Calculated properties

crystal & case & method & remark & defect level (0/-1) above E$_V$ of a-Si$_3$N$_4$ [eV] \\
\hline
regular N atom (as a self-trapping site) near the interface of SiO2 on Si3N4 & 3.1 Å into the amorphous Si3N4 from interface 1, at a site bonded to 3 Si & HISS & one site in one model; the same calculation in HSE06 missed its lab check & 3.91 \\